Computed values

compound & system & theory & remark & result \\
\hline
gaseous CoH(CO)⁻ & anion of: carbonylhydridocobalt & ωB97M-V//ωB97X-D3(BJ) & spin-contaminated & spin multiplicity of the ground state 2 \\
gaseous CoOI2⁺ & rearranged, cation of: diiodooxocobalt & ωB97M-V//ωB97X-D3(BJ) & - & spin multiplicity of the ground state 5 \\
gaseous ZrH2⁺ & cation of: zirconium dihydride & ωB97M-V//ωB97X-D3(BJ) & - & spin multiplicity of the ground state 2 \\
gaseous GeCl(NMe2)2⁺ & cation of: chlorobis(dimethylamido)germanium & ωB97M-V//ωB97X-D3(BJ) & - & spin multiplicity of the ground state 1 \\
gaseous InHF⁻ & anion of: fluorohydridoindium & ωB97M-V//ωB97X-D3(BJ) & - & spin multiplicity of the ground state 1 \\
gaseous CoBr(CO)2⁺ & cation of: bromodicarbonylcobalt & ωB97M-V//ωB97X-D3(BJ) & - & spin multiplicity of the ground state 4 \\
gaseous Cu(acac)2 & acac: acetylacetonato & ωB97M-V//PBE0-D3(BJ) & - & ground-state spin multiplicity 2 \\
gaseous Nb(OEt)4⁺ & cation of: tetraethoxoniobium & ωB97M-V//ωB97X-D3(BJ) & - & spin multiplicity of the ground state 1 \\
gaseous RuFCl⁺ & cation of: chlorofluororuthenium & ωB97M-V//ωB97X-D3(BJ) & - & spin multiplicity of the ground state 4 \\
gaseous HSO2⁺ & rearranged, cation of: hydridodioxosulfur & ωB97M-V//ωB97X-D3(BJ) & - & spin multiplicity of the ground state 1 \\
gaseous In(OAc) & - & ωB97M-V//PBE0-D3(BJ) & - & ground-state spin multiplicity 1 \\
gaseous SnMe2(SiH3)⁺ & cation of: dimethyl(silyl)tin & ωB97M-V//ωB97X-D3(BJ) & - & spin multiplicity of the ground state 1 \\